Computed values

Q: What does r2SCAN give for rhombohedral PtPb2I in R-3m?
A: The D_calc is 10.24 g/cc, the E_hull (compound itself excluded from the hull) is 110 meV atom⁻¹, the energy of cohesion is 3.49 eV per atom and the DOS(E_F) is 0.28 per eV per atom.

Task: estimate the r2SCAN+rVV10 result for trigonal AgScTe2 in P-3m1.
Answer: D_calc 6.51 g/cc, E_hull (compound itself excluded from the hull) 4 meV atom⁻¹ and energy of cohesion 4.03 eV per atom

Q: What does r2SCAN give for hexagonal GdCo2Cu3 in P6/mmm?
A: The D_calc is 9.06 g/cc, the E_hull (compound itself excluded from the hull) is 155 meV atom⁻¹, the energy of cohesion is 4.17 eV per atom and the DOS(E_F) is 0.84 per eV per atom.

Task: estimate the r2SCAN result for cubic Hf3InB in Pm-3m.
Answer: D_calc 11.39 g/cc, E_hull (compound itself excluded from the hull) 11 meV atom⁻¹, energy of cohesion 5.98 eV per atom and DOS(E_F) 0.46 per eV per atom